Computed values

Y4ScAg5 (P4/mmm) by DFT (PBEsol) → density of states N(E) averaged over approximately E_F ± 0.2 eV 0.682 states/eV per atom
SrNi2Ga2 (P4/nmm), (100) surface, 4.2 Å film by OFR2 → work function Φ 2.4 eV